We ran LAK on r²SCAN geometries on the 16 Ga atoms in amorphous indium gallium zinc oxide with an atomic ratio of In:Ga:Zn = 4:2:3 (melt-quench model no. 6, without defects) (remark: such values missed their lab check; a learned potential made the glass) and found that its mean size of the quadrupole coupling C_Q of ⁷¹Ga (over all) is 16.0 MHz, its mean size of the quadrupole coupling C_Q of ⁷¹Ga (over the 10 bonded to 4 O) is 17.5 MHz and its mean size of the quadrupole coupling C_Q of ⁷¹Ga (over the 6 bonded to 5 O) is 13.4 MHz.